DFT results

Task: estimate the DFT-r2SCAN result for LiBa$_3$PtO$_6$ [R-3c].
Answer: Curie point temperature 109 K, T$_{MF}$ 165 K, Θ$_{CW}$ 165 K and total magnon bandwidth W$_{mag}$ 183 meV